Simulation summary

r²SCAN+rVV10 run on a-HfO2 with a surface OH coverage of 6.7 per nm², full inhibitor layer of (3-aminopropyl)triethoxysilane (bound by APTES + H* → SiC7H18NO2* + C2H6O), 1.19 nm² supercell, coverage of 1.7 molecules/nm² (remark: one patch of a glass that a learned potential made) finished: diameter of the widest opening once the most weakly held molecule is removed = 6.2 Å, fraction of the surface covered by the molecules' van der Waals spheres = 0.89, diameter of the widest opening = 1.5 Å, mean height of the molecules' top atoms above the surface = 5.2 Å